Calculated properties

We ran r2SCAN ΔSCF on r2SCAN+rVV10 geometries on a Cl atom (in C3H7Cl2Si; bonded to Si; one of 2 alike) of the adsorbed product of the step O-H* + Si(nPr)Cl3 → O-Si(nPr)Cl2* + HCl on OH-terminated amorphous SiO₂ (4.1 OH nm⁻²) (at a coverage of 0.69/nm²) (remark: not checked against measurements; one small patch, and a learned potential made the glass; the surface is metastable, as it has a lower form; the product may have lower forms) and found that its core-level Cl 2p3/2 binding-energy shift (relative to Cl bonded to Si in gaseous Si(nPr)Cl3) is -0.37 eV, its initial-state part of the Cl 2p3/2 shift (relative to Cl bonded to Si in gaseous Si(nPr)Cl3) is 0.17 eV and its final-state (screening) part of the Cl 2p3/2 shift (relative to Cl bonded to Si in gaseous Si(nPr)Cl3) is -0.54 eV.
We ran PBEsol ΔSCF on r2SCAN+rVV10 geometries on a Cl atom (bonded to Si of the surface) of reacted SiHCl3 (split into Cl2HSi (on Ni and Si) and Cl (on Si)) on bare NiSi(010), in the setting Pnma, whose b is the shortest axis (coverage 0.89 per nm²) (remark: not checked against measurements; the thin slab distorts; the surface is metastable, as it has a lower form; other products may be lower) and found that its ΔEB(Cl 2p3/2) relative to Si-bonded Cl in SiHCl₃ gas with the surface's pre-adsorption work function added is -3.12 eV.
We ran RPBE ΔSCF on r2SCAN+rVV10 geometries on a Cl atom (in Cl3MoO; bonded to Mo, and to Ru of the surface) of the adsorbed product of the step MoOCl4 → MoOCl3* + Cl* on clean Ru(0001) (at a coverage of 0.99/nm²) (remark: not checked against measurements; the product may have lower forms) and found that its ΔEB(Cl 2p3/2) relative to Mo-bonded Cl in MoOCl₄ gas with the surface's pre-adsorption work function added is -1.85 eV.
We ran PBEsol ΔSCF on r2SCAN+rVV10 geometries on a Cl atom (bonded to B, and to Rh of the surface; one of 3 alike) of intact adsorbed BCl3 on clean Rh(111) (at a coverage of 1.01/nm²) (remark: not checked against measurements; at best metastable, as a reacted form is lower) and found that its ΔEB(Cl 2p3/2) relative to B-bonded Cl in BCl₃ gas with the surface's pre-adsorption work function added is -2.52 eV.
We ran PBEsol ΔSCF on r2SCAN+rVV10 geometries on a Cl atom (in Cl3Ti; bonded to Ti; accepting an H bond from O; Cl-Ti 2.27 Å; one of 2 alike) of the adsorbed product of the step O-H* + TiCl4 → O-TiCl3* + HCl on hydroxyl-terminated α-Al₂O₃(0001) at a bridging OH coverage of 15.3 nm⁻² (at a coverage of 0.73/nm²) (remark: not checked against measurements; the product may have lower forms) and found that its Cl 2p3/2 XPS chemical shift referenced to the Cl atom bonded to Ti in the free TiCl₄ molecule is -3.40 eV.
When a Cl atom (bonded to Si of the surface) of reacted SiHCl3 (split into Cl2HSi (on Si) and Cl (on Si)) on bare Si(100) slab with p(2×2) dimer buckling (at a coverage of 0.85/nm²) is calculated with HSE06 ΔSCF on r2SCAN+rVV10 geometries (remark: not checked against measurements; other products may be lower), the Cl 2p3/2 XPS chemical shift referenced to the Cl atom bonded to Si in the free SiHCl₃ molecule is -2.60 eV.
We ran HSE06 ΔSCF on r2SCAN+rVV10 geometries on a Cl atom (bonded to Zr) of intact adsorbed ZrCl4 on clean amorphous InGaZnO₄ (at a coverage of 0.86/nm²) (remark: not checked against measurements; one small patch, and a learned potential made the glass) and found that its Cl 2p3/2 XPS chemical shift referenced to the Cl atom bonded to Zr in the free ZrCl₄ molecule is -1.74 eV.
We ran r2SCAN ΔSCF on r2SCAN+rVV10 geometries on a Cl atom (bonded to Mo, and to Ir of the surface; Cl-Mo 2.57 Å, Cl-surface Ir 2.38 Å; one of 2 alike) of intact adsorbed MoOCl4 on bare Ir(111) (coverage 0.98 per nm²) (remark: not checked against measurements; partly dissociated, with a bond stretched by over 18%; at best metastable, as a reacted form is lower) and found that its ΔEB(Cl 2p3/2) relative to Mo-bonded Cl in MoOCl₄ gas with the surface's pre-adsorption work function added is -2.22 eV, its initial-state component of the Cl 2p3/2 binding energy shift with respect to Cl bound to Mo in gaseous MoOCl₄, vacuum-referenced by adding the adsorbate-free surface's work function is 0.24 eV and its final-state term of ΔBE(Cl 2p3/2) vs. Cl bonded to Mo in gas-phase MoOCl₄, after adding the work function Φ of the adsorbate-free surface is -2.46 eV.
We ran r2SCAN ΔSCF on r2SCAN+rVV10 geometries on a Cl atom (in Cl3MoO; bonded to Mo, and to W of the surface) of the adsorbed product of the step MoOCl4 → MoOCl3* + Cl* on clean W(110) (at a coverage of 0.88/nm²) (remark: not checked against measurements; not fully relaxed in its magnetic state; the product may have lower forms) and found that its ΔEB(Cl 2p3/2) relative to Mo-bonded Cl in MoOCl₄ gas with the surface's pre-adsorption work function added is -2.19 eV, its initial-state component of the Cl 2p3/2 binding energy shift with respect to Cl bound to Mo in gaseous MoOCl₄, vacuum-referenced by adding the adsorbate-free surface's work function is -0.10 eV and its final-state term of ΔBE(Cl 2p3/2) vs. Cl bonded to Mo in gas-phase MoOCl₄, after adding the work function Φ of the adsorbate-free surface is -2.09 eV.
We ran PBEsol ΔSCF on r2SCAN+rVV10 geometries on a Cl atom (bonded to Zr, and to Hf of the surface; one of 2 alike) of intact adsorbed ZrCl4 on clean m-HfO₂(1̄11) (at a coverage of 0.76/nm²) (remark: not checked against measurements; partly dissociated, with a bond stretched by over 18%) and found that its Cl 2p3/2 XPS chemical shift referenced to the Cl atom bonded to Zr in the free ZrCl₄ molecule is -2.23 eV.
We ran RPBE ΔSCF on r2SCAN+rVV10 geometries on a Cl atom (in Cl3Si; bonded to Si) of reacted SiCl4 (split into Cl3Si (on Ti) and Cl (on Ti)) on clean TiN(100) slab (at a coverage of 0.86/nm²) (remark: not checked against measurements; other products may be lower; a charge-transfer final state, so the main line may lie higher) and found that its ΔEB(Cl 2p3/2) relative to Si-bonded Cl in SiCl₄ gas with the surface's pre-adsorption work function added is -4.29 eV.
We ran r2SCAN ΔSCF on r2SCAN+rVV10 geometries on a Cl atom (bonded to B, and to Mo of the surface; one of 3 alike) of intact adsorbed BCl3 on bare Mo(110) (coverage 0.89 per nm²) (remark: not checked against measurements; at best metastable, as a reacted form is lower) and found that its ΔEB(Cl 2p3/2) relative to B-bonded Cl in BCl₃ gas with the surface's pre-adsorption work function added is -2.50 eV, its initial-state component of the Cl 2p3/2 binding energy shift with respect to Cl bound to B in gaseous BCl₃, vacuum-referenced by adding the adsorbate-free surface's work function is 0.54 eV and its final-state term of ΔBE(Cl 2p3/2) vs. Cl bonded to B in gas-phase BCl₃, after adding the work function Φ of the adsorbate-free surface is -3.04 eV.
We ran PBEsol ΔSCF on r2SCAN+rVV10 geometries on a Cl atom (bonded to Ti, and to Al of the surface; one of 4 alike) of intact adsorbed TiCl4 on clean NiAl(110) slab (at a coverage of 1.08/nm²) (remark: not checked against measurements) and found that its ΔEB(Cl 2p3/2) relative to Ti-bonded Cl in TiCl₄ gas with the surface's pre-adsorption work function added is -2.43 eV.
When a Cl atom (bonded to P, and to Ru of the surface) of intact adsorbed PCl3 on clean RuAl(110) slab (at a coverage of 1.00/nm²) is calculated with PBEsol ΔSCF on r2SCAN+rVV10 geometries (remark: not checked against measurements; at best metastable, as a reacted form is lower), the ΔEB(Cl 2p3/2) relative to P-bonded Cl in PCl₃ gas with the surface's pre-adsorption work function added is -2.72 eV.
When a Cl atom (in AlCl2; bonded to Al; accepting an H bond from N; one of 2 alike) of the adsorbed product of the step N-H* + AlCl3 → N-AlCl2* + HCl on β-Si₃N₄(0001) (6.0 NH₂/nm², 6.0 NH/nm²) (at a coverage of 0.67/nm²) is calculated with PBEsol ΔSCF on r2SCAN+rVV10 geometries (remark: not checked against measurements; the product may have lower forms), the Cl 2p3/2 XPS chemical shift referenced to the Cl atom bonded to Al in the free AlCl₃ molecule is -3.72 eV.
We ran RPBE ΔSCF on r2SCAN+rVV10 geometries on a Cl atom (bonded to 3 Cu of the surface; one of 2 alike) of reacted Cl2 (split into 2 × Cl (on Cu)) on bare Cu(111) (coverage 1.14 per nm²) (remark: not checked against measurements; other products may be lower) and found that its Cl 2p3/2 binding energy shift relative to Cl bonded to Cl in gas-phase Cl₂, after adding the work function of the adsorbate-free surface is -4.86 eV.
When a Cl atom (in Cl3Hf; bonded to Hf, and to Zn of the surface) of reacted HfCl4 (split into Cl3Hf (on F, O and Zn) and Cl (on Zn)) on fluorinated wurtzite ZnO(10-10), with 11.9 F per nm² (coverage 0.75 per nm²) is calculated with HSE06 ΔSCF on r2SCAN+rVV10 geometries (remark: not checked against measurements; the surface is metastable, as it has a lower form; other products may be lower), the Cl 2p3/2 XPS chemical shift referenced to the Cl atom bonded to Hf in the free HfCl₄ molecule is -0.14 eV.
When a Cl atom (bonded to 2 In of the surface) of the adsorbed product of the step HfCl4 → HfCl3* + Cl* on In₂O₃(111) (bixbyite, clean surface) (at a coverage of 0.56/nm²) is calculated with PBEsol ΔSCF on r2SCAN+rVV10 geometries (remark: not checked against measurements; the product may have lower forms), the Cl 2p3/2 XPS chemical shift referenced to the Cl atom bonded to Hf in the free HfCl₄ molecule is -2.58 eV.
When a Cl atom (bonded to Mo; one of 2 alike) of intact adsorbed MoO2Cl2 on AlN(0001) with 0.75 ML NH₂ and 0.25 ML NH₃ together capping every top Al atom (at a coverage of 1.00/nm²) is calculated with r2SCAN ΔSCF on r2SCAN+rVV10 geometries (remark: not checked against measurements; the slab has an unscreened polarization field; less sure, as electrons probably drifted into a level that the hole pulls down), the Cl 2p3/2 XPS chemical shift referenced to the Cl atom bonded to Mo in the free MoO₂Cl₂ molecule is -3.69 eV and the electronic relaxation part of the chlorine 2p3/2 XPS shift, referenced to Cl attached to Mo in MoO₂Cl₂ vapour is -1.40 eV.
When a Cl atom (bonded to Ti of the surface) of reacted ClF3 (split into Cl (on Ti) and 3 × F (on Ti)) on clean (001)-oriented C54 TiSi₂ surface (at a coverage of 0.64/nm²) is calculated with RPBE ΔSCF on r2SCAN+rVV10 geometries (remark: not checked against measurements; the thin slab distorts; the surface is metastable, as it has a lower form; other products may be lower), the Cl 2p3/2 CLS relative to Cl coordinated to 3 F in an isolated ClF₃ molecule, with the pre-adsorption surface work function added is -10.82 eV.